Simulation summary

InGaZnO<sub>4</sub> in a low-density amorphous state at 5.53 g/cm³, H atom (neighbours In at 1.78 Å (which has 3 O); nearest O at 2.73 and 2.77 Å) at an O vacancy holding one H (charge 0; as H on metal; the missing O was bonded to 4 In; nearest metals In at 2.1 Å, In at 2.2 Å, In at 2.6 Å, In at 2.7 Å and Ga at 3.6 Å) by HSE06 on r²SCAN geometries (remark: not checked against measurements; a learned potential made the glass; this form is never the stable one in HSE06) → ¹H isotropic hyperfine coupling constant 64.7 MHz, ¹H hyperfine interaction along the principal axis of weakest coupling 63.2 MHz, middle eigenvalue of the ¹H hyperfine matrix (ordered by magnitude) 64.1 MHz, principal hyperfine parameter A<sub>ii</sub> of ¹H (largest in magnitude) 66.8 MHz
gallium zinc oxide (amorphous, 5 Ga per 1 Zn), H that isn't a hydroxyl's at an O vacancy holding two H (charge +1; with a neutral H atom or a hole on O) by HSE06 on r²SCAN geometries (remark: not checked against measurements; a learned potential made the glass; such forms are almost never the stable ones) → ¹H hyperfine Fermi contact term (4-site average) 563 MHz, lowest ¹H A<sub>iso</sub> among 4 sites 5 MHz, maximum isotropic ¹H hyperfine coupling constant over 4 sites 1293 MHz, 1σ dispersion in the isotropic part of the ¹H hyperfine tensor over 4 sites 630 MHz